Computed values

* TaNb3Pt8 (Immm, orthorhombic): DFT-r2SCAN (remark: doubtful: the cell and its end members may not have kept one structure) E_mix (ref. TaPt2 and NbPt2, both I4/mmm) 0.156 meV atom⁻¹